crystal	symmetry	case	method	remark	result
Cu2CdHfSe2Te2	Fmm2	+0.5% biaxial strain in the (001) plane	r2SCAN	-	calculated smallest direct gap 1.020 eV
SrCdSi	P63/mmc	-	PET-MAD-S 1.6 (machine-learned potential)	-	bulk modulus 49 GPa
trigonal PbLaCsF6	P3	-	r2SCAN	doubtful	hole mass (harmonic mean over directions) 3.385 m_e
triclinic AsPO2F6	P-1	-	rVV10	-	volume 13.2 Å³/atom